First-principles data

PBE gives ordered Mg0.5Zn0.5F2 (No. 109) (remark: doubtful: it includes the strain energy of another functional's geometry) a ΔE_mix vs. P42/mnm ZnF2 and P42/mnm MgF2 of 2.185 meV per atom.